crystal	space group	case	functional	remark	result
zinc-blende SiGe	F-43m	B-for-Si substitution paired with a missing Ge atom, atomically ordered alloy, net magnetization 0 μB/cell (q = -1), 1 μB/cell (q = -2)	HISS	the same atoms are lower as another defect; the spin is unsure; a lower electronic state was found; the pair isn't bound at some charges; such values missed their lab check	emission width at 0 K (hole capture at charge -2) 0.03 eV
Sn substituting for Cu at the (101)[010] symmetric tilt grain boundary in θ-CuAl2	-	1.08 solute atoms per nm²	LAK + Landauer transport	the same calculation in r2SCAN missed its lab check on pure metals' clean boundaries; a lower structure of the clean boundary exists; may not be converged	specific resistance added to the clean boundary's 0.128 fΩ m²; specific resistance 0.805 fΩ m²; mean electron reflection probability 43.5 %; Landauer conductance per area 0.5406 ×10¹⁵ S/m²
interstitial Sb in a-SiN:H with 20 at.% H	-	q = +1 e, Fermi level in mid-gap, arithmetic mean over the global-minimum sites of the cells	PBEsol on r2SCAN geometries	not checked against measurements; the glass is a bond-switching model; the guest binds to a flaw of the glass in some cells	solution energy (against bulk Sb) 2.26 eV; solution energy (against a free Sb atom) -0.84 eV
Ti(OiPr)4 adsorbed on hydroxylated anatase TiO2(001), with 4.7 terminal OH per nm²	-	coverage 0.39 per nm², intact	r2SCAN+rVV10	the real surface's reconstruction is left out	deformation energy of the surface 1.62 eV; deformation energy of the adsorbate 1.15 eV; interaction energy of the deformed adsorbate and surface -4.67 eV; nonlocal dispersion term of the adsorption energy -1.05 eV